Zn4B6O13 in I-43m, In on Zn's site by the study of a defect in HSE06 (with r²SCAN's lattice and size correction) -> In's donor level below the conduction-band bottom, by HSE06 1.37 eV, defect's acceptor level by HSE06, above the valence-band top 4.21 eV, defect's deepest level by HSE06, from the nearer band edge 1.37 eV